Calculated properties

With r2SCAN+D4, we obtain for TaWSe4 (P-6m2, hexagonal) a volume of 22 Å³/atom. Calculations on InAlP2 (P-4m2, tetragonal) with r2SCANh yield a volume of 23 Å³/atom. Calculations on Pb3TiO5 (P4mm, tetragonal) with r²SCAN yield a volume of 17 Å³/atom. With r2SCANh, we obtain for Sr20Au7InO32 (I-42m, tetragonal) a volume of 15 Å³/atom.